Calculations on a (100) film of SrZn<sub>2</sub>As<sub>2</sub> (film thickness ~8 Å, plane indexed on the ordered lattice) with HSE06 yield a calculated smallest direct gap of 0.432 eV.
With HISS, we obtain for a (001)-oriented RuSeTe surface in P2<sub>1</sub>3 (6.2 Å thick film) a calculated smallest direct gap of 2.129 eV.